Q: What does r2SCAN+rVV10 give for potassium strontium indium iodide (K$_{3}$SrIn$_{3}$I$_{8}$) [R-3m, rhombohedral]?
A: The mean Bader charge (K) is 0.82 e, the mean Bader charge (Sr) is 1.54 e, the mean Bader charge (In) is 0.65 e and the mean Bader charge (I) is -0.74 e.

Q: What does DFT (r2SCAN) give for CeBePuN3 [P21/m]?
A: The electrons per atom (filled shells, Ce 5d) is 1.5, the band centre from the Fermi level (filled shells, Ce 5d) is -3.62 eV, the electrons per atom (filled shells, Ce 4f) is 1.1, the band centre from the Fermi level (filled shells, Ce 4f) is -1.05 eV, the electrons per atom (filled shells, Pu 6d) is 1.5 and the band centre from the Fermi level (filled shells, Pu 6d) is -3.64 eV.

Q: What does r2SCAN+rVV10 give for C12H14CdI2N2 [C2/c]?
A: The field gradient Vzz (I) is 30.4 ×10²¹ V/m², the field gradient's asymmetry (I) is 0.24, the quadrupole coupling size (I) is 506 MHz and the highest NQR line (I) is 150 MHz.

Task: estimate the r2SCAN+rVV10 result for ZnC$_{2}$H$_{6}$ [P2$_{1}$/c, monoclinic].
Answer: elastic constant (C44) 10.5 GPa, elastic constant (C55) 5.6 GPa, elastic constant (C66) 5.3 GPa, elastic constant (C15) -0.2 GPa, elastic constant (C25) -0.7 GPa and elastic constant (C35) -1.1 GPa

Q: What does DFT (r2SCAN) give for platinum boride (PtB) [R-3m, rhombohedral]?
A: The states at the Fermi level per eV per atom of its element (Pt 5d) is 0.18 and the states at the Fermi level per eV per atom of its element (B 2p) is 0.12.

Q: What does hybrid DFT (HSE06) give for Na3UGe2Te6 [C2/m]?
A: The computed least direct gap is 1.00 eV.

Q: What does r2SCAN+rVV10 give for sodium americium selenide (NaAm$_{5}$Se$_{8}$) [I-4, tetragonal]?
A: The states at the Fermi level is 0.94 per eV per atom.

Task: estimate the r2SCAN+rVV10 result for intermetallic Ba$_{2}$Pd$_{2}$Bi [C2/c, monoclinic].
Answer: colour CIELAB (L*) 70, colour CIELAB (a*) 1, colour CIELAB (b*) 1 and colour CIELAB (C*) 2